Simulation summary

amorphous HfO2 surface bearing 6.7 OH groups per nm², reaction O-H* + HfCl4 → O-HfCl3* + HCl at a full inhibitor layer of trichloro(propyl)silane (bound by Si(nPr)Cl3 + H* → SiC3H7Cl2* + HCl; 2.5 per nm²), less one molecule per cell,, 1.19 nm² supercell / r2SCAN+rVV10 (remark: not checked against measurements; one patch of a glass that a learned potential made) / transition-state energy (relative to the separated reactants): -0.94 eV / activation barrier (from the adsorbed state): 0.94 eV / shift of the transition-state energy by the inhibitor (inhibited less uninhibited surface, each at its best site): 0.70 eV / reaction energy (from the separated reactants to the adsorbed products): -1.20 eV / reaction energy (from the separated reactants to the separated products): -0.91 eV
(2×1)-reconstructed Si(100) with each dimer capped by one NH2 and one H (NH2 groups all on the same side of the row), reaction N-H* + Hf(MeCp)2Me(OMe) → N-Hf(MeCp)2Me* + MeOH (Hf(MeCp)2Me(OMe) = methoxo(methyl)bis(methylcyclopentadienyl)hafnium), 1.18 nm² supercell / r2SCAN+rVV10 / H-O distance at the transition state (a bond that the reaction forms): 1.09 Å / Hf-N distance at the transition state (a bond that the reaction forms): 2.33 Å / N-H distance at the transition state (a bond that the reaction breaks): 1.43 Å / lower bound on the transition state's imaginary frequency: 332 cm-1
amorphous Al2O3 with 7.2 OH per nm², reaction O-H* + SiMe3(NMe2) → O-SiMe3* + HNMe2 (SiMe3(NMe2) = (dimethylamino)trimethylsilane), 1.11 nm² cell / HSE06-D3(BJ)//r2SCAN+rVV10 (remark: not checked against measurements; one patch of a glass that a learned potential made; the slab has a lower form) / reaction energy (from the separated reactants to the adsorbed products): -1.98 eV / desorption energy of the gaseous product: 0.86 eV
disordered RuO2 adlayer on Ru(0001) with surface OH coverage of 3.8 per nm² (model of native RuOx on Ru), MoCl5 adsorbed on a full inhibitor layer of acetylacetone (enol) (bound by Hacac + OH* → C5H7O2* + H2O; 2.5 per nm²), less one molecule per cell,, 1.57 nm² supercell / transition-state theory on r2SCAN+rVV10 (remark: not checked against measurements; one patch of a glass that a learned potential made; with estimated vibrations) / Arrhenius activation energy of molecular desorption (400 °C): 2.12 eV / log10 of the prefactor of molecular desorption in s⁻¹ (400 °C): 19.0 / log10 of the rate constant of molecular desorption in s⁻¹ (250 °C): -1.5 / log10 of the rate constant of molecular desorption in s⁻¹ (400 °C): 3.1 / log10 of the rate constant of molecular desorption in s⁻¹ (550 °C): 6.0
bare Ru(10-10), reaction MoO2Cl2 → MoO2Cl* + Cl* at a full inhibitor layer of (dimethylamino)trimethylsilane (bound by SiMe3(NMe2) → SiC5H14N* + ½ H2; 2.2 per nm²), 0.92 nm² cell, gas at 10 Pa / transition-state theory on rev-vdW-DF2//r2SCAN+rVV10 (remark: not checked against measurements; its electronic state is in doubt; r2SCAN+rVV10's magnetism here may be an artefact; the product can fall back, so it assumes a further step that takes 1 s; with estimated vibrations) / log10 of the net rate per site in s⁻¹, ignoring competing reactions (250 °C): 0.6 / log10 of the net rate per site in s⁻¹, ignoring competing reactions (400 °C): 0.5 / log10 of the net rate per site in s⁻¹, ignoring competing reactions (550 °C): 0.4
wurtzite CoO(0001) with 5.7 bridging OH per nm² (a model of native cobalt oxide), reaction Ru(tmm)(CO)3 → C7H5O3Ru* + H* (by C-H scission; Ru(tmm)(CO)3 = tricarbonyl(trimethylenemethane)ruthenium) at a full inhibitor layer of ethanol (bound by EtOH + OH* → C2H5O* + H2O; 5.7 per nm²), 1.40 nm² supercell / HSE06-D3(BJ)//r2SCAN+rVV10 (remark: not checked against measurements; the inhibitors move aside, over an unknown barrier) / reaction energy (from the separated reactants to the adsorbed products): 2.38 eV
pristine TiN(100), reaction Ru(chd)(CO)3 → Ru(chd)(CO)2* + CO* (Ru(chd)(CO)3 = tricarbonyl(1,3-cyclohexadiene)ruthenium) at a full inhibitor layer of 3-hexyne (bound by hexyne → C6H9* + ½ H2; 2.8 per nm²), less one molecule per cell,, 1.78 nm² slab cell, gas phase at 10 Pa / transition-state theory on optB88-vdW//r2SCAN+rVV10 (remark: not checked against measurements; from a constrained structure, not a true saddle; the product can fall back, so it assumes a further step that takes 1 s; with estimated vibrations) / log10 of the net rate per site in s⁻¹, ignoring competing reactions (150 °C): -12.2 / log10 of the net rate per site in s⁻¹, ignoring competing reactions (250 °C): -12.8 / log10 of the net rate per site in s⁻¹, ignoring competing reactions (350 °C): -13.2
TiN(111) bearing a full monolayer of O on the next N sites, one third of them capped with H, vs. amorphous SiO2 at 4.1 OH/nm², initial uptake of (benzene)(1,3-cyclohexadiene)ruthenium with no inhibitor, precursor pressure at the surface 10 Pa / transition-state theory on r2SCAN+rVV10 (no better than guessing on published processes) (remark: this method missed its lab check on sticking probabilities; first steps on ideal surfaces, not a film's selectivity; one patch of a glass that a learned potential made; the limits are for a further step that takes 1 s or no time; the slab has a lower form; this approach missed its lab check on selectivity; uptake on SiO2 may be too low; uptake on oxidised TiN may be too low) / lower limit of log10 of the uptake rate on oxidised TiN over that on SiO2 (150 °C): -12.0 / lower limit of log10 of the uptake rate on oxidised TiN over that on SiO2 (250 °C): -12.1 / lower limit of log10 of the uptake rate on oxidised TiN over that on SiO2 (350 °C): -12.2 / upper limit of log10 of the uptake rate on oxidised TiN over that on SiO2 (150 °C): -9.3 / upper limit of log10 of the uptake rate on oxidised TiN over that on SiO2 (250 °C): -4.2 / upper limit of log10 of the uptake rate on oxidised TiN over that on SiO2 (350 °C): -1.1
rutile SnO2(110), hydroxylated (terminal OH: 4.7 nm⁻², bridging OH: 4.7 nm⁻²), reaction O-H* + RuCp2 → O-Ru(C5H5)* + CpH (RuCp2 = bis(cyclopentadienyl)ruthenium), 1.29 nm² supercell / optB88-vdW//r2SCAN+rVV10 (remark: r2SCAN+rVV10 missed its lab check on barriers; other bonds change too; sensitive to the slab's thickness) / transition-state energy (relative to the separated reactants): 0.78 eV
hydroxylated monoclinic ZrO2(-111), with 4.5 bridging OH per nm², carrying the product of O-H* + Ru(EtCp)(NC4H4) → O-Ru(EtCp)* + pyrrole, H2 adsorbed, 1.33 nm² slab cell, gas phase at 10 Pa / transition-state theory on HSE06-D3(BJ)//r2SCAN+rVV10 (remark: not checked against measurements; the precursor's own reaction is doubtful) / log10 of the equilibrium fractional coverage by the intact molecule, ignoring reactions (250 °C): -7.9
bare W(110), reaction Mo(C6H6)2 → C12H11Mo* + H* (by C-H scission) at a full inhibitor layer of aniline (bound by aniline → C6H6N* + ½ H2; 2.7 per nm²), 1.48 nm² cell / rev-vdW-DF2//r2SCAN+rVV10 (remark: not checked against measurements; the inhibitors move aside, over an unknown barrier) / activation barrier (from the adsorbed state): 1.38 eV
clean (110) facet of Cu, tetrakis(dimethylamido)hafnium adsorbed on a full inhibitor layer of aniline (bound by aniline → C6H6N* + ½ H2; 3.7 per nm²), less one molecule per cell,, 1.08 nm² supercell / transition-state theory on optB88-vdW//r2SCAN+rVV10 (remark: not checked against measurements; with estimated vibrations) / Arrhenius activation energy of molecular desorption (250 °C): 1.46 eV / log10 of the rate constant of molecular desorption in s⁻¹ (150 °C): 4.9 / log10 of the rate constant of molecular desorption in s⁻¹ (250 °C): 8.2 / log10 of the rate constant of molecular desorption in s⁻¹ (350 °C): 10.5
bare NiSi(010), in the setting Pnma, whose b is the shortest axis, reaction Ru(EtCp)2 → Ru(EtCp)* + EtCp* (Ru(EtCp)2 = bis(ethylcyclopentadienyl)ruthenium) at a full inhibitor layer of aniline (bound by aniline → C6H6N* + H*; 2.7 per nm²), less one molecule per cell,, 1.13 nm² cell, gas at 10 Pa / transition-state theory on optB88-vdW//r2SCAN+rVV10 (remark: not checked against measurements; crowded by its periodic images; from a constrained structure, not a true saddle; the slab has a lower form; with estimated vibrations) / Arrhenius activation energy of the reaction from the adsorbed state (250 °C): 1.42 eV / log10 of the rate constant of the reaction from the adsorbed state in s⁻¹ (250 °C): -0.6
amorphous SiO2 dried to 1.4 free OH per nm², with strained Si atoms exposed, bis(ethylcyclopentadienyl)ruthenium adsorbed on a full inhibitor layer of butanethiol (bound by BuSH → C4H9S* + H*; 0.7 per nm²), 1.45 nm² supercell / transition-state theory on HSE06-D3(BJ)//r2SCAN+rVV10 (remark: not checked against measurements; one patch of a glass that a learned potential made; the slab has a lower form; with estimated vibrations) / Arrhenius activation energy of molecular desorption (250 °C): 0.88 eV / log10 of the rate constant of molecular desorption in s⁻¹ (150 °C): 7.7 / log10 of the rate constant of molecular desorption in s⁻¹ (250 °C): 9.8 / log10 of the rate constant of molecular desorption in s⁻¹ (350 °C): 11.1
bare WC(0001) with W termination, reaction C4H12NSi* → CH3* + C3H9NSi* at a full inhibitor layer of (dimethylamino)trimethylsilane (bound by SiMe3(NMe2) → SiC4H12N* + CH3*; 1.1 per nm²), 0.88 nm² supercell / optB88-vdW//r2SCAN+rVV10 (remark: r2SCAN+rVV10 missed its lab check on layers' densities and losses; the products may lie far above their lowest places) / reaction energy (to the adsorbed products): -0.05 eV
bare Mo(110), reaction Al(iBu)3 → Al(iBu)2* + iBu* (Al(iBu)3 = triisobutylaluminium) at a full inhibitor layer of butanethiol (bound by BuSH → C4H9S* + ½ H2; 5.9 per nm²), 1.54 nm² cell, gas at 10 Pa / transition-state theory on rev-vdW-DF2//r2SCAN+rVV10 (remark: not checked against measurements; a surface atom is drawn up, over an unknown barrier; from a constrained structure, not a true saddle; its electronic state is in doubt; the inhibitors move aside, over an unknown barrier; with estimated vibrations) / log10 of the rate constant of the reaction from the adsorbed state in s⁻¹ (250 °C): -68.5
θ-TaN(0001), with a full layer of NH in the places of the next N, bis(ethylcyclopentadienyl)ruthenium adsorbed, 0.89 nm² cell, gas at 10 Pa / transition-state theory on r2SCAN+rVV10 (remark: not checked against measurements; a structure isn't fully relaxed; crowded by its periodic images) / log10 of the equilibrium fractional coverage by the intact molecule, ignoring reactions (250 °C): -4.3
bare Co(0001), reaction CoCp(CO)2 → Co(C5H5)(CO)* + CO* (CoCp(CO)2 = dicarbonyl(cyclopentadienyl)cobalt) at a full inhibitor layer of aniline (bound by aniline → C6H6N* + ½ H2; 2.0 per nm²), 1.47 nm² cell / r2SCAN+rVV10 (remark: the inhibitors move aside, over an unknown barrier) / Bader charge of the reacting C atom at the transition state: 0.46 e
amorphous MoO3 with 4.1 OH per nm² (a model of molybdenum's native oxide), carrying the product of O-H* + Ru(dmpd)2 → O-Ru(dmpd)* + Hdmpd, H2 adsorbed, 1.46 nm² slab cell, gas phase at 10 Pa / transition-state theory on HSE06-D3(BJ)//r2SCAN+rVV10 (remark: not checked against measurements; one patch of a glass that a learned potential made; the precursor's own reaction is doubtful) / log10 of the equilibrium fractional coverage by the intact molecule, ignoring reactions (250 °C): -7.6
a-Si3N4 surface bearing 4.3 NH2 groups and 4.3 NH groups per nm², reaction N-H* + Ir(MeCp)(chd) → N-Ir(chd)* + MeCpH (Ir(MeCp)(chd) = (1,3-cyclohexadiene)(methylcyclopentadienyl)iridium), 1.16 nm² slab cell, gas phase at 10 Pa / transition-state theory on ωB97M-V//r2SCAN+rVV10 (remark: r2SCAN+rVV10 missed its lab check on sticking probabilities; a higher saddle may lie on the way; its edge-sharing tetrahedra may be unusually reactive; one patch of a glass that a learned potential made; the slab has a lower form) / Arrhenius activation energy of the reaction from the adsorbed state (250 °C): 2.12 eV / log10 of the rate constant of the reaction from the adsorbed state in s⁻¹ (250 °C): -8.4 / log10 of the reaction probability per collision (250 °C): -17.3